First-principles data

formula  system  functional  V–Cl bond length [Å]  bond length R(V–OH) [Å]  distance from V to the nearest coordinated water oxygen [Å]  maximum V–O distance to coordinated water [Å]
VCl(OH)(H2O)4⁺ (aq)  oct., spin mult. 3  B3LYP-D4/C-PCM with no outer waters  2.339  1.831  2.106  2.143